Samarium at the magnesium position in magnesium orthoborate (Mg$_{3}$(BO$_{3}$)$_{2}$) (space group Pnnm) (Wyck. 4f, x/a = 0, y/b = 0.5, z/c = 0.19) was studied in HSE06 hybrid DFT (remark: 4f levels left out), where its (+1/-1) thermodynamic transition level above the valence band edge equals 5.50 eV and its (+1/-1) thermodynamic transition level below the conduction band edge equals 1.76 eV.
Within r2SCAN meta-GGA, the (10-10) surface of YNiP (space group P63/mmc) (ending in 0.5 Y (out of 2 Y) over Ni (out of NiP), P (out of NiP), 1.5 Y (out of 2 Y) and NiP) is found to have a surface energy of 1.9 J/m².